First-principles data

Within r2SCAN+rVV10, HCOOH on H-covered Ru(0001) (θ_H = 1 ML, fcc hollows) (coverage 0.99 per nm², intact) is found to have an adsorbate net charge from Bader analysis of -0.03 e and an adsorbate-induced work function change of -0.20 eV.
An O atom (bonded to 2 Si at 1.61 to 1.62 Å with an angle of 125°; 1.3 Å into the amorphous SiO2 from the interface) in a stack of a-Al2O3-coated a-SiO2 was studied in hybrid DFT (HSE06) (remark: one small model of the interface), where its ground-state intrinsic atomic orbital charge q_IAO of O equals -0.90 e.
the reaction Al(acac)I2* → AlI2* + acac* on Al-terminated θ-CuAl2(001) (acac: acetylacetonate) was studied in harmonic transition-state theory on optB88-vdW//rev-vdW-DF2 (remark: the same calculation in rev-vdW-DF2 missed its lab check on barriers; the surface itself rearranges; DFT didn't follow the whole path), where its log10 of the reverse rate constant in s⁻¹ at 300 °C, per site at unit coverages equals 4.1.
Substitutional B on the Ge site (B_Ge) in α-germanium monoselenide (Pnma, No. 62) was studied in r2SCAN+rVV10 with HSE06 band edges (remark: a further charge may be stable; this method missed its lab check), where its maximum stable charge state, q_max equals 1 e and its lowest stable defect charge state equals -1 e.